Simulation summary

Task: estimate the r2SCAN meta-GGA result for an O atom (bonded to 1 Ga and 3 Zn at 1.88 to 2.13 Å) in amorphous Ga-Zn oxide (Ga:Zn = 1:2) (defect-free, quenched sample 7) (remark: such values missed their lab check; a learned potential made the glass).
Answer: ¹⁷O C_Q 3.38 MHz and electric field gradient asymmetry parameter 0.20

Q: What does LAK on r2SCAN geometries give for an O atom (bonded to 1 In and 2 Ga; to 2 In and 2 Ga without the defect; 2.66 Å from the defect) at an O vacancy (charge +2; the missing O was bonded to 1 In, 2 Ga and 1 Zn; nearest metals In at 2.3 Å, Ga at 2.3 Å, Ga at 2.4 Å, Zn at 2.9 Å and Ga at 3.0 Å) in a-InGaZnO (In:Ga:Zn = 3:2:1) (remark: such values missed their lab check; a learned potential made the glass)?
A: The ¹⁷O C_Q is 4.21 MHz.

Task: estimate the LAK on r2SCAN geometries result for an O atom (bonded to 2 Ga and 1 Zn; 2.85 Å from the defect) at an O vacancy (charge +2; the missing O was bonded to 3 Ga; nearest metals Ga at 2.2 Å, Ga at 2.5 Å, Ga at 2.6 Å, Ga at 3.1 Å and Zn at 3.1 Å) in amorphous ternary oxide containing gallium and zinc in a mole ratio of 5 to 1 (remark: such values missed their lab check; a learned potential made the glass).
Answer: ¹⁷O C_Q 4.83 MHz

Q: What does r2SCAN meta-GGA give for an O atom (bonded to 1 Ga and 3 Zn; 3.07 Å from the defect) at an O vacancy holding two H (charge +2; as one H on metal and a hydroxyl; the missing O was bonded to 2 Ga and 2 Zn; nearest metals Ga at 1.7 Å, Ga at 2.3 Å, Zn at 2.4 Å, Zn at 2.5 Å and Ga at 3.5 Å) in amorphous ternary oxide containing gallium and zinc in a mole ratio of 2 to 1 (remark: such values missed their lab check; a learned potential made the glass)?
A: The ¹⁷O C_Q is -1.91 MHz and the electric field gradient asymmetry parameter is 0.57.

Q: What does HSE06 on r2SCAN geometries give for an O atom (of a hydroxyl; neighbours In at 2.23 Å (which has 4 O), In at 2.28 Å (6 O), In at 2.40 Å (6 O); H at 0.978 Å; 0.98 Å from the defect) at an O vacancy holding two H (charge +2; as one H on metal and a hydroxyl; the missing O was bonded to 2 In and 1 Ga; nearest metals Ga at 1.8 Å, In at 2.1 Å, In at 2.5 Å, Ga at 2.9 Å and Zn at 3.1 Å) in amorphous In-Ga-Zn oxide (In:Ga:Zn = 2:3:1) (remark: such values missed their lab check; a learned potential made the glass)?
A: The ¹⁷O C_Q is -4.84 MHz and the electric field gradient asymmetry parameter is 0.48.

Task: estimate the r2SCAN meta-GGA result for an O atom (bonded to 3 In and 1 Zn; to 2 In and 1 Zn without the defect; 2.91 Å from the defect) at an O vacancy holding two H (charge 0; as two H on metals; the missing O was bonded to 4 In; nearest metals In at 1.7 Å, In at 2.4 Å, In at 2.4 Å, In at 2.8 Å and Zn at 3.7 Å) in amorphous ternary oxide containing indium and zinc in a mole ratio of 2 to 1 (remark: such values missed their lab check; a learned potential made the glass; includes a lasting rearrangement of the glass).
Answer: ¹⁷O C_Q -2.21 MHz and electric field gradient asymmetry parameter 0.73

Task: estimate the r2SCAN meta-GGA result for an O atom (bonded to 2 In and 1 Ga; 3.16 Å from the defect) at an O vacancy holding two H (charge +2; as one H on metal and a hydroxyl; the missing O was bonded to 2 In and 2 Ga; nearest metals Ga at 1.9 Å, In at 2.2 Å, In at 2.3 Å, Ga at 3.3 Å and Ga at 3.5 Å) in amorphous ternary oxide containing indium and gallium in a mole ratio of 2 to 1 (remark: such values missed their lab check; a learned potential made the glass).
Answer: ¹⁷O C_Q 3.38 MHz and electric field gradient asymmetry parameter 0.71

Q: What does LAK on r2SCAN geometries give for an O atom (bonded to 2 In and 1 Ga; 2.69 Å from the defect) at interstitial H (charge -1; as H on metal; nearest metals In at 1.8 Å, In at 3.0 Å, Ga at 3.1 Å, Ga at 3.2 Å and Ga at 3.2 Å) in a-InGaZnO (In:Ga:Zn = 1:4:1) (remark: such values missed their lab check; a learned potential made the glass; usually not the lowest form at this charge; includes a lasting rearrangement of the glass)?
A: The ¹⁷O C_Q is 4.88 MHz.

Task: estimate the LAK on r2SCAN geometries result for an O atom (bonded to 2 In and 1 Ga; to 3 In and 1 Ga without the defect; 3.18 Å from the defect) at interstitial H (charge -1; as a hydroxyl; nearest metals Ga at 2.3 Å, Ga at 2.5 Å, Ga at 2.5 Å, Ga at 2.6 Å and In at 3.0 Å) in amorphous ternary oxide containing indium and gallium in a mole ratio of 1 to 2 (remark: such values missed their lab check; a learned potential made the glass; metals trap two of the electrons, and in HSE06 such forms are almost never as stable as charge +1; includes a lasting rearrangement of the glass).
Answer: ¹⁷O C_Q 3.56 MHz

Task: estimate the HSE06 on r2SCAN geometries result for an O atom (bonded to 4 Zn; 2.93 Å from the defect) at an O vacancy holding one H (charge +1; as H on metal; the missing O was bonded to 2 In and 2 Zn; nearest metals Zn at 1.9 Å, In at 2.3 Å, Zn at 2.6 Å, In at 2.7 Å and Zn at 3.1 Å) in amorphous ternary oxide containing indium and zinc in a mole ratio of 1 to 2 (remark: such values missed their lab check; a learned potential made the glass).
Answer: ¹⁷O C_Q -3.75 MHz

Q: What does LAK on r2SCAN geometries give for an O atom (bonded to 4 In; 3.68 Å from the defect) at interstitial H (charge -1; as a hydroxyl; nearest metals In at 2.6 Å, In at 2.7 Å, In at 2.7 Å, In at 2.7 Å and In at 2.9 Å) in am-In2O3 (remark: such values missed their lab check; a learned potential made the glass; it may ionize in a larger cell; metals trap two of the electrons, and in HSE06 such forms are almost never as stable as charge +1; the sign means little, as η is near 1)?
A: The ¹⁷O C_Q is -2.29 MHz.

Q: What does HSE06 on r2SCAN geometries give for an O atom (bonded to 1 Ga and 3 Zn; 3.14 Å from the defect) at an O vacancy holding two H (charge +2; as one H on metal and a hydroxyl; the missing O was bonded to 2 Ga and 1 Zn; nearest metals Ga at 1.8 Å, Zn at 2.2 Å, Ga at 2.9 Å, Zn at 3.1 Å and Ga at 3.2 Å) in amorphous ternary oxide containing gallium and zinc in a mole ratio of 1 to 1 (remark: such values missed their lab check; a learned potential made the glass; the sign means little, as η is near 1)?
A: The ¹⁷O C_Q is 2.00 MHz.